DFT results

Compound & Case & Method & Distance from the Ag atom to its nearest neighbour, Te (charge +1) [Å] \\
\hline
rhombohedral Bi$_{2}$Te$_{3}$ & interstitial Ag atom (Ag$_\text{i}$) & DD-RSH-CAM & 2.95 \\